Sc4ZrN4 (space group I4/m), (100) surface, 10.7 Å film; HISS; work function 2.27 eV